Computed values

| compound | symmetry | functional | remark | result |
|---|---|---|---|---|
| LaPtSbO6 | P-31c, no. 163 | BEEF-vdW | - | volume per atom 14.4 Å³/atom |
| PdAs2F12 | P-1, no. 2 | MS-PBEl | doubtful: it includes the strain energy of another functional's geometry | formation energy per atom -1.71 eV per atom |